Calculated properties

We ran r2SCAN+rVV10 on a free-standing (001) film of 2 cation layers cut from monoclinic (P21/c) ZrO2 (with 2 × (O replaced by 2 F) on each face per 27 Å² cell) (remark: not checked against measurements) and found that its cation Bader charge averaged over cation layer 1 on both sides (layer 1 = outermost) is 2.77 e.
We ran r2SCAN+rVV10 on a freestanding (011)-oriented antipolar Pbca HfO2 thin film with a thickness of 12 cation layers (indexed with a = 10.0 Å, b = 5.2 Å, c = 5.0 Å, no adsorbates) (remark: not checked against measurements) and found that its cation Bader charge averaged over cation layer 1 on both sides (layer 1 = outermost) is 2.57 e, its cation Bader charge averaged over cation layer 2 on both sides (layer 1 = outermost) is 2.64 e, its cation Bader charge averaged over cation layer 3 on both sides (layer 1 = outermost) is 2.66 e, its cation Bader charge averaged over cation layer 4 on both sides (layer 1 = outermost) is 2.66 e, its cation Bader charge averaged over cation layer 5 on both sides (layer 1 = outermost) is 2.66 e and its cation Bader charge averaged over cation layer 6 on both sides (layer 1 = outermost) is 2.66 e.